Calculated properties

Formula  Symmetry  System  Method  Remark  Computed gap at face [eV]
monoclinic Ba3AsN(100)  C2/m  top layer BaAs, then 2 Ba  r2SCAN+rVV10  -  0.95
cinnabar-type HgSe  P3221  (10-12) surface, ending in Se over Hg  r2SCAN+rVV10  -  1.03
monoclinic K2NdP2S7(10-3)  P21/c  top layer KS (out of K4S8), then a half layer of S, PS, Nd, P, a half layer of S, K3S7 (out of K4S8) and 2 S  r2SCAN+rVV10  4f levels left out  0.00
orthorhombic KCdCl3(101)  Pnma  top layer Cl, then K  r2SCAN+rVV10  -  3.89
AgMn(PO4)2  C2/m  (001) surface, ending in half a plane of Ag over O  r²SCAN  -  0.34
orthorhombic RhVO4(110)  Cmcm  top layer V, then O  r²SCAN  -  0.11
LiWSbO6  Pbcn  (010) surface, ending in 2 O over Li  r²SCAN  -  3.27
orthorhombic CaHfS3(100)  Pnma  top layer 2 S, then Ca  r²SCAN  -  1.83
orthorhombic Ba2Si5N8(100)  Pmn21  top layer a half layer of Si2N4, then Ba2Si3N4  r²SCAN  -  2.65
rhombohedral ordered Ba0.8Ca0.2S(10-17)  R-3m  top layer a half layer of Ca, then S  r2SCAN+rVV10  -  2.24
La2HfSe5  Pnma  (011) surface, ending in La over Se  r²SCAN  -  1.10
YSe2  P21/c  (001) surface, ending in YSe2 over YSe2  r²SCAN  -  0.29